Computed values

At the r2SCAN+SOC level, Pd9AgBi2 in P4/mmm (at 2 GPa) shows a calculated Eg of 0.00 eV.

At the HSE06 level, SnZnSSe in P3m1 shows a calculated Eg of 1.46 eV.

According to HSE06, CaLu2O4 in Fd-3m has a calculated minimum vertical band gap of 5.500 eV.

At the r²SCAN level, monoclinic InAl5As5Sb in Cm (+1.6% uniaxial strain along [010]) shows a cell volume per atom of 25.0 Å^3/atom.

According to r²SCAN, cubic Sr2RuAlO6 in Fm-3m (+1% biaxial strain in the (001) plane) (remark: not the ground state) has a net magnetic moment μ of 0.30 Bohr magnetons per atom.

According to MS2, rhombohedral Ti2VNi3 in R-3m (+2% uniaxial strain along [1-100]) has an electronic density of states near the Fermi level (within about 0.2 eV) of 1.339 states/eV per atom.

At the r²SCAN level, rhombohedral CsRb4CuSb2 in R-3m (+0.75% shear strain between [0001] and [1-100]) shows an E_strain of 0.011 meV per atom and a shear stress τ of 0.013 GPa.

At the r2SCAN-L level, Pb2SnSSe2 in Imm2 shows a calculated Eg of 0.23 eV.

According to PET-OMAD-S (machine-learned potential), rhombohedral Sn2Ge5Se7 in R-3m has a cell volume per atom of 22.7 Å^3/atom.

According to rVV10, trigonal TiZrTaSe6 in P3m1 (-1.5% biaxial strain in the (0001) plane) has an electronic density of states near the Fermi level (within about 0.2 eV) of 0.413 states/eV per atom, an E_strain of 4.170 meV per atom and a mean in-plane stress σ∥ (positive = tensile) of -2.037 GPa.

According to PBEsol, CaSrV2O6 in I-42m (at 4 GPa) has a cell volume per atom of 10.6 Å^3/atom.

At the PBEsol level, rhombohedral Ca6MoW3O18 in R3 (remark: doubtful) shows a directionally averaged hole effective mass (harmonic mean) of 6.593 m_0.